DFT results

| crystal | space group | method | elastic stiffness C24 [GPa] | elastic stiffness C25 [GPa] | elastic stiffness C26 [GPa] | elastic stiffness C34 [GPa] | elastic stiffness C35 [GPa] | elastic stiffness C36 [GPa] |
|---|---|---|---|---|---|---|---|---|
| C14H6Dy2K2O18 | P-1 | r2SCAN+rVV10 | 1.1 | 1.0 | 2.3 | 5.0 | 14.9 | 0.0 |